- a-SiO2 with a surface OH coverage of 4.1 per nm², reaction O-H* + Hf(NMe2)4 → O-Hf(NMe2)3* + HNMe2 (Hf(NMe2)4 = tetrakis(dimethylamido)hafnium) at a full inhibitor layer of butylphosphonic acid (bound by BuPO3H2 + OH* → PC4H10O3* + H2O; 3.4 per nm²), less one molecule per cell,, lateral cell area: 1.45 nm²: r2SCAN+rVV10 (remark: an unconfirmed saddle; one patch of a glass that a learned potential made; the slab has a lower form) partial charge of the reacting O atom at the transition state from Bader analysis -1.60 e, partial charge of the reacting H atom at the transition state from Bader analysis 0.44 e, partial charge of the reacting Hf atom at the transition state from Bader analysis 2.52 e, partial charge of the reacting N atom at the transition state from Bader analysis -1.17 e